{"compound": "C12H8Cl2N2O2Os", "space_group": "Pc", "method": "r2SCAN+rVV10", "mean electron mass [m_e]": 6.00}
{"compound": "NaCaVCl6", "space_group": "P-31c, trigonal", "method": "r2SCAN+U+rVV10", "mean electron mass [m_e]": 9.30}
{"compound": "C9H5Cl2NO", "space_group": "P2/c, monoclinic", "method": "r2SCAN+rVV10", "mean electron mass [m_e]": 6.70}
{"compound": "Sr3PaV2O9", "space_group": "P1, triclinic", "method": "r2SCAN+U", "mean electron mass [m_e]": 12.00}
{"compound": "vanadium(IV) carbonate", "space_group": "I-42d, tetragonal", "method": "r2SCAN+U", "mean electron mass [m_e]": 1.30}
{"compound": "Na4ZnTeO6", "space_group": "C2, monoclinic", "method": "DFT (r2SCAN)", "mean electron mass [m_e]": 0.42}
{"compound": "MnTiO4", "space_group": "Cccm, orthorhombic", "method": "r2SCAN+U", "mean electron mass [m_e]": 2.80}
{"compound": "BaZr2O5", "space_group": "C2/m, monoclinic", "method": "DFT (r2SCAN)", "mean electron mass [m_e]": 1.30}